DFT results

We ran r2SCAN-L on a neutral Sc vacancy in Sc3Pd2Al3Si (P31m) (54-atom cell) and found that its N(E) within ~0.4 eV of E_F is 0.457 states/eV per atom.
We ran DFT (PBEsol) on the (11-20) surface plane of CuCoS2 (copper cobalt sulfide) (No. 166) (11.6 Å thick layer) and found that its ionization energy is 5.37 eV.
When Ti2AsPSe8 (No. 12) is calculated with DFT-LDA, the N(E) within ~0.4 eV of E_F is 0.424 states/eV per atom.
We ran HISS on the (010) surface plane of K2Li2ThS4 (potassium lithium thorium sulfide) (No. 12) (8.2 Å thick layer) and found that its calculated direct band gap is 2.752 eV.
When a substitutional Ga impurity at the Zn site (next to 1 Ni, 7 Rh and 6 Zn) in Rh2NiZn3 intermetallic (No. 164) (1 out of 18) is calculated with DFT (r2SCAN), the unit-cell edge length a is 4.164 Å, the lattice parameter c is 10.21 Å, the ⟨d⟩ from the doped site to its 14 NNs is 2.736 Å and the per-atom volume change ΔV/V_0 is 0.051 %.
We ran hybrid DFT (HSE06) on the (010) surface plane of MgHg2S3 (magnesium mercury sulfide) (No. 44) (12.3 Å thick layer) and found that its calculated direct band gap is 2.024 eV.
When ordered CuNiZn2Si0.5Ge0.5 (No. 10) is calculated with DFT (r2SCAN), the ρ_calc is 7.424 g/cm3, the ⟨d_NN⟩ is 2.409 Å, the unit-cell edge length a is 5.049 Å, the length of lattice vector b is 3.926 Å, the lattice parameter c is 6.846 Å and the conventional unit-cell parameter β is 90.46 degrees.
We ran DFT (r2SCAN) on a neutral W vacancy in NbW (P4/nmm) (32-atom cell) and found that its N(E) within ~0.4 eV of E_F is 0.714 states/eV per atom.